cubic KNa2P (Fm-3m) by PBEsol → volume 23.0 Å³ per atom
monoclinic Cs2SrPb2Se4 (C2/m) by LDA → electron effective mass 0.30 electron masses
hexagonal NaAlAsH (P6_3mc), pressurized to 12 GPa by r²SCAN (remark: without LO-TO splitting) → highest zone-center phonon 1855 cm⁻¹
Li3PO4 (I-42m) by r²SCAN (remark: doubtful) → hole mass (harmonic mean over directions) 8.128 m_e
Au2In2Sb (P-3m1), -3% uniaxial strain along [11-20] by r²SCAN → volume 24.0 Å³ per atom
trigonal Ru2Al (P-3m1), using the Cu2Al cell parameters by LDA → density of states within about 0.2 eV of the Fermi level 1.105 states/eV per atom, spin polarisation near the Fermi level 1.31 %, largest spin moment on one atom 0.439 μB
orthorhombic RuCu2 (Cmcm) by MACE-MPA-0 (machine-learned potential) → formation energy 0.25 eV per atom
scheelite-type ScVO4, -1.5% equibiaxial strain in (001) by PBEsol → static dielectric constant 21.6